Computed values

monoclinic hafnium(IV) oxide [P21/c], Y_{Hf}–C_{O} center, charge 0, spin 1/2, on the O site with 3 Hf at a mean 2.08 Å, about C1 symmetry, nucleus: Hf with 7 O at 2.05 to 2.22 Å, 3.09 Å from the atom with the most spin by DD-PBE0 on HSE06 geometries → spin-up minus spin-down electron count in the atom's Voronoi cell 0.007 electrons